DFT results

At the PBE level, the (001) surface plane of η-AuSn4 (space group Ccce) (13.3 Å thick film) shows a D(E) averaged from about 0.2 eV below to about 0.2 eV above EF of 0.569 states/eV per atom. According to r2SCAN, a substitutional tantalum impurity at the niobium site in NbNiSi (space group F-43m) (1 in every 8 substituted) (remark: doubtful) has a D(E) averaged from about 0.4 eV below to about 0.4 eV above EF of 0.761 states/eV per atom. At the PBEsol level, the (11-20) surface plane of CoCu (space group P-6m2) (6.2 Å thick film) shows a D(E) averaged from about 0.2 eV below to about 0.2 eV above EF of 1.153 states/eV per atom, a spin polarization around the Fermi energy of -74.71 % and a maximum site-projected spin moment of 1.903 μ_B. At the PBE level, InGaSb2 (space group Cm) shows a D(E) averaged from about 0.4 eV below to about 0.4 eV above EF of 0.402 states/eV per atom. According to LDA, a substitutional aluminum impurity at the gallium site in In3GaO6 (space group R3) (1 in every 4 substituted) (remark: doubtful: it includes the strain energy of another functional's geometry) has a substitution energy of -2.90 eV. According to PBE, the (100) surface plane of CdHg4Se5 (space group I-4m2) (8.9 Å thick film) has a ⟨dNN⟩ of 2.629 angstrom, a vertical distance between the film's topmost and bottommost nuclei of 7.125 angstrom and a minimum interatomic distance of 2.620 angstrom. According to revPBE, the (110) surface plane of cubic CdTe (space group F-43m) (11.4 Å thick film) (remark: doubtful: it includes the strain energy of another functional's geometry) has a surface formation energy of 0.13 J/m^2. According to PBEsol, the (111) surface plane of face-centered cubic Ru (11.0 Å thick film) (remark: doubtful: it includes the strain energy of another functional's geometry) has a surface formation energy of 2.71 J/m^2.